DFT results

* the transition state for diffusion of O into the Si/Ti-terminated C54-TiSi2(131) surface, axes a < b < c, the most weakly bound atom of an adsorbed layer of 5.4 O atoms/nm² (4 per cell), with the others left on the surface, between its most stable site up to 2.15 Å deep and that 2.15 to 4.3 Å deep: rev-vdW-DF2 largest shift in a host atom's position caused by all oxygen atoms in the cell 0.39 Å, lattice distortion energy of the host per cell, induced by all O atoms together 1.76 eV
* H in-diffusion saddle point at the (110)-oriented Mo surface, adsorbed H at 10.7 nm⁻² (6/cell), least-bound atom only, rest left on the surface, connecting its best site in the top 2.15 Å with its best site 2.15–4.3 Å into the slab: rev-vdW-DF2 largest shift in a host atom's position caused by all hydrogen atoms in the cell 0.14 Å, lattice distortion energy of the host per cell, induced by all H atoms together 0.46 eV